{"formula": "BiNbO4", "sg": "Cmc21", "xc": "mBJ", "directional harmonic mean hole mass ⟨1/mh*⟩⁻¹ [m₀]": 1.984}
{"formula": "Mo2S5TeW", "sg": "P3m1", "case": "+1% (0001) biaxial strain", "xc": "rVV10", "strain energy [meV/atom]": 2.678, "avg. in-plane stress (+ = tension) [GPa]": 2.192}
{"formula": "CdCuLa2", "sg": "P4/mmm", "case": "same cell size and shape as La2AgCu", "xc": "DFT (PBEsol)", "lowest optical phonon frequency at Γ (imaginary shown as negative) [1/cm]": 79.74}
{"formula": "BaGaSi2Zn", "sg": "I-4m2", "xc": "rev-vdW-DF2", "electronic DOS in a window of about ±0.2 eV centered on the Fermi energy [states/eV per atom]": 0.213}